Calculations on the Sn-vacancy pair (Sn(In)–V(As)) in CuAu-type In0.5Ga0.5As (In and Ga in alternate (001) planes (the real alloy is mostly random), charge 0, atom: As with 2 Ga at 2.49 to 2.50 Å, 1 In at 2.65 Å and 1 Sn at 2.73 Å, 2.7 Å from the defect) with r2SCAN yield a ground-state Bader charge of As of -0.68 e and a shift in the QTAIM atomic charge of As from its value in the defect-free crystal of 0.01 e.

With r2SCAN on r2SCAN+rVV10 geometries, we obtain for a surface As atom (bonded to 3 In, and to Zn of the adsorbate; 0.3 Å below the adsorbate-free surface's top heavy atom) beside the adsorbed product of the step ZnEt2 → ZnEt* + Et* on clean InAs(110) surface (surface concentration Γ = 0.64 nm⁻²) (remark: the product may have lower forms) a ground-state Bader charge of As of -0.80 e and an atoms-in-molecules (AIM) charge on As with the core vacancy present and its charge counted of -0.81 e.

Calculations on a surface As atom (bonded to 3 Ga, and to Al of the adsorbate; 0.2 Å below the adsorbate-free surface's top heavy atom) beside intact adsorbed AlMe2Cl on bare GaAs(110) (coverage 0.74 per nm²) with r2SCAN on r2SCAN+rVV10 geometries yield a ground-state Bader charge of As of -0.97 e and an atoms-in-molecules (AIM) charge on As with the core vacancy present and its charge counted of -0.93 e.